Simulation summary

compound, symmetry, theory, result
V2NiRh3, Cmmm, DFT (r2SCAN), "electrons per atom (filled shells, V 3d) 3.8; band centre from the Fermi level (filled shells, V 3d) -2.43 eV; electrons per atom (filled shells, Ni 3d) 8.8; band centre from the Fermi level (filled shells, Ni 3d) -2.11 eV; electrons per atom (filled shells, Rh 4d) 8.3; band centre from the Fermi level (filled shells, Rh 4d) -3.34 eV"
Dy2AlGe2, P4/mbm, DFT (r2SCAN), "electrons per atom (filled shells, Dy 5d) 2.3; band centre from the Fermi level (filled shells, Dy 5d) -2.79 eV; electrons per atom (filled shells, Al 3p) 2.0; band centre from the Fermi level (filled shells, Al 3p) -3.78 eV; electrons per atom (filled shells, Ge 4s) 1.3; band centre from the Fermi level (filled shells, Ge 4s) -9.42 eV"
m-GaTe, -, r²SCAN+rVV10, "electrons per atom (filled shells, Ga 4s) 1.2; band centre from the valence band top (filled shells, Ga 4s) -6.62 eV; electrons per atom (filled shells, Ga 4p) 1.9; electrons per atom (filled shells, Te 5s) 1.7; band centre from the valence band top (filled shells, Te 5s) -11.16 eV; electrons per atom (filled shells, Te 5p) 4.2"
Cs2CaSnCl6, Fm-3m, r²SCAN+rVV10, "electrons per atom (filled shells, Cs 5p) 6.0; band centre from the valence band top (filled shells, Cs 5p) -7.52 eV; electrons per atom (filled shells, Sn 5s) 1.9; band centre from the valence band top (filled shells, Sn 5s) -4.24 eV; electrons per atom (filled shells, Sn 5p) 1.3; electrons per atom (filled shells, Cl 3p) 5.7"
CsRbFe2Br8, P-1, r²SCAN+U+rVV10, "electrons per atom (filled shells, Cs 5p) 6.0; band centre from the valence band top (filled shells, Cs 5p) -6.54 eV; electrons per atom (filled shells, Rb 4p) 6.0; band centre from the valence band top (filled shells, Rb 4p) -9.25 eV; electrons per atom (filled shells, Fe 3d) 5.9; band centre from the valence band top (filled shells, Fe 3d) -5.31 eV"
mullite-type BiMn2O5, -, r²SCAN+U, "electrons per atom (filled shells, O 2p) 5.0; band centre from the valence band top (filled shells, O 2p) -3.34 eV"
Pd2PtZn5, I4/mmm, DFT (r2SCAN), "electrons per atom (filled shells, Pd 4d) 9.5; band centre from the Fermi level (filled shells, Pd 4d) -3.27 eV; electrons per atom (filled shells, Pt 5d) 9.4; band centre from the Fermi level (filled shells, Pt 5d) -3.60 eV; electrons per atom (filled shells, Zn 3d) 10; band centre from the Fermi level (filled shells, Zn 3d) -7.65 eV"
BaSr2Ag6, P6/mmm, DFT (r2SCAN), "electrons per atom (filled shells, Ba 5p) 6.0; band centre from the Fermi level (filled shells, Ba 5p) -14.06 eV; electrons per atom (filled shells, Ag 4d) 9.9; band centre from the Fermi level (filled shells, Ag 4d) -4.92 eV"